Crystal, System, Theory, Remark, "Core-level C 1s binding energy (from the vacuum level, calibrated to one measured line) [eV]"
amorphous SiO2 with 2.1 OSiMe3 and 2.1 OH per nm², surface C atom (bonded to 3 H and Si; 0.3 Å below the surface's top heavy atom; one of 9 alike), PBEsol ΔSCF on r²SCAN+rVV10 geometries, "its lab check passed, but had no case like this; one small patch, and a learned potential made the glass; the surface is metastable, as it has a lower form", 289.13